Calculated properties

compound; symmetry; case; functional; result
CoNiGeSi₃; R3m; +1.6% strain applied along the [0001] axis; PBEsol; theoretical E_gap 0.00 eV
B₆SbP₅; P31m; -; PET-OMat-S+D3(BJ) (machine-learned potential); E_f -0.27 eV per atom
Na₂LiTaS₄; P4̄2m; -2% strain applied along the [100] axis; LDA; "ΔE vs. the undeformed cell 1.455 meV per atom; uniaxial normal stress (compression negative) -0.585 GPa"
Ba₂AuSi; R3m; -; r2SCAN; room-temperature resistivity 52.8 uOhm cm